Computed values

When Zr₃Zn in Pm-3m, no. 221 is calculated with r²SCAN, the density of states within about 0.2 eV of the Fermi level is 0.866 states/eV per atom, the Drude plasma energy (mean over directions) is 3.605 eV and the resistivity times mean free path, ρλ (mean over directions) is 15.41 10⁻¹⁶ Ω m². When Ag₃Zn₂Al in Cmmm, no. 65 is calculated with r2SCAN+D3(BJ)-ATM+SOC, the density of states within about 0.2 eV of the Fermi level is 0.192 states/eV per atom. We ran rVV10 on TiTaW₂ in F-43m, no. 216 and found that its density of states within about 0.2 eV of the Fermi level is 1.171 states/eV per atom and its mean Fermi velocity is 5.076 10⁵ m/s. We ran r²SCAN on Ca₂Cu₂AsSb in P-6m2, no. 187 (+1.2% biaxial strain parallel to (10-10)) and found that its density of states within about 0.2 eV of the Fermi level is 0.144 states/eV per atom, its energy relative to the unstrained cell is 2.390 meV/atom and its mean in-plane stress, positive in tension is 1.441 GPa. We ran GGA-PBEsol on Nb4CSb2P in P-3m1 (on the lattice of Zr4CSb2P) and found that its density of states within about 0.2 eV of the Fermi level is 0.565 states/eV per atom. We ran MS-B86bl on Ta3Pd in Cmmm and found that its density of states within about 0.2 eV of the Fermi level is 0.943 states/eV per atom and its mean Fermi velocity is 4.197 10⁵ m/s. When V5Pd in Cmmm is calculated with r²SCAN, the density of states within about 0.2 eV of the Fermi level is 0.857 states/eV per atom, the Drude plasma energy (mean over directions) is 4.387 eV and the resistivity times mean free path, ρλ (mean over directions) is 9.567 10⁻¹⁶ Ω m². We ran r²SCAN on TiPdCu in I4mm, no. 107 and found that its density of states within about 0.2 eV of the Fermi level is 0.521 states/eV per atom, its mean Fermi velocity is 3.326 10⁵ m/s, its Drude plasma energy (mean over directions) is 3.688 eV, its Drude plasma energy (in the basal plane) is 3.917 eV, its Drude plasma energy (along c) is 3.181 eV and its resistivity times mean free path, ρλ (mean over directions) is 14.81 10⁻¹⁶ Ω m². When La₂AuGe in Fm-3m, no. 225 (at the lattice parameters of La₂ZnGe) is calculated with GGA-PBEsol, the density of states within about 0.2 eV of the Fermi level is 1.164 states/eV per atom, the mean Fermi velocity is 2.568 10⁵ m/s, the Drude plasma energy (mean over directions) is 3.724 eV and the resistivity times mean free path, ρλ (mean over directions) is 12.82 10⁻¹⁶ Ω m². When FePtRhGe in F-43m, no. 216 is calculated with GGA-PBEsol, the density of states within about 0.2 eV of the Fermi level is 1.315 states/eV per atom, the mean Fermi velocity is 2.428 10⁵ m/s, the spin polarisation near the Fermi level is -48.16 % and the largest spin moment on one atom is 2.945 μB. When Ta₃Co₂In₃ in P-62m, no. 189 is calculated with v2-sregTM, the density of states within about 0.2 eV of the Fermi level is 0.341 states/eV per atom, the spin polarisation near the Fermi level is -26.93 % and the largest spin moment on one atom is 0.969 μB. When SrLaRh2N2 in P-4m2 is calculated with vdW-DF-cx, the density of states within about 0.2 eV of the Fermi level is 0.356 states/eV per atom. We ran HISS+SOC on Ru₅Ni in P-6m2, no. 187 and found that its density of states within about 0.2 eV of the Fermi level is 0.663 states/eV per atom. When Ru₄CuAl₅ in P4/mmm, no. 123 is calculated with TPSS, the density of states within about 0.2 eV of the Fermi level is 0.577 states/eV per atom. We ran OFR2 on CaY₂InO in P4/mmm, no. 123 and found that its density of states within about 0.2 eV of the Fermi level is 0.422 states/eV per atom. We ran HSE on Ga3AlN3Sb in R3m and found that its density of states within about 0.2 eV of the Fermi level is 0.140 states/eV per atom.